| Formula | Case | Method | Remark | Result |
|---|---|---|---|---|
| clean 2×1-reconstructed Si(001) surface | band of the skeletal bend at C bonded to four Si (mixed with the C-Si stretch of SiH3 bonded to C; one mode per cell) at the reacting site after the step SiH4(g) → SiH3* + H* (at the two atoms of one dimer (bare Si and bare C)), computational cell 2.4 nm² in area | r²SCAN+rVV10 | the structure has an imaginary mode, so may not be a minimum; the product may have lower forms | harmonic wavenumber 746 cm-1 |
| α-quartz SiO2(0001) with 9.7 geminal silanols per nm² | band of the O-H stretch of hydrogen-bonded OH bonded to Si (the higher in wavenumber of 2 such; 7 modes per cell), 1.4 nm² cell | rev-vdW-DF2 | such values missed their lab check in r2SCAN+rVV10 | harmonic wavenumber (intensity-weighted mean) 3402 cm-1 |